Computed values

Calculations on the gas-phase protolysis Pt(CH3)2(cod) + PH3 → Pt(CH3)(PH2)(cod) + CH4 (cod: 1,5-cyclooctadiene) with ωB97X-D3(BJ) yield a length of the first reactant's platinum–carbon bond undergoing reaction of 2.06 Å, a MBO of the reacting Pt–C bond in reactant 1 of 0.93, a Hirshfeld charge of Pt in the first reactant of 0.36 e, a separation between the H and P atoms of the second reactant's reacting bond of 1.42 Å and a H–P Mayer bond order in the second reactant (reacting bond) of 0.98.
Calculations on the transition state of the gas-phase ligand exchange Pt(CH3)2(cod) + BCl3 → Pt(CH3)(cod)Cl + BCl2CH3 (singlet path; cod: 1,5-cyclooctadiene) with ωB97X-D3(BJ) yield a Pt···C separation in the bond undergoing cleavage of 2.46 Å, a MBO(Pt–C) for the breaking bond of 0.25, a B···Cl separation in the bond undergoing cleavage of 1.89 Å, a MBO(B–Cl) for the breaking bond of 0.99, a Pt-Cl distance (forming bond) of 3.66 Å and a Mayer bond order of the incipient Pt···Cl bond of 0.10.
With ωB97X-D3(BJ), we obtain for the gas-phase protolysis Pt(CH3)2(CO)2 + N2H4 → Pt(NH2NH)(CH3)(CO)2 + CH4 a length of the first reactant's platinum–carbon bond undergoing reaction of 2.09 Å, a MBO of the reacting Pt–C bond in reactant 1 of 0.88, a Hirshfeld charge of Pt in the first reactant of 0.27 e, a separation between the H and N atoms of the second reactant's reacting bond of 1.02 Å and a H–N Mayer bond order in the second reactant (reacting bond) of 0.99.